{"compound": "diamond-cubic Ge", "space_group": "Fd-3m", "system": "interstitial O next to interstitial O, at the measured lattice, charge 0, Cs symmetry", "method": "r²SCAN", "average distance between the other of the two defect O atoms and its 2 neighbouring Ge atoms in a supercell of 64 lattice sites sampled at a single k-point [Å]": 1.791, "⟨d(O–Ge)⟩ over 2 Ge neighbors of one of the two O in the defect (64-site cell, single k-point) [Å]": 1.789, "total magnetic moment (spin contribution) [μ_B]": 0}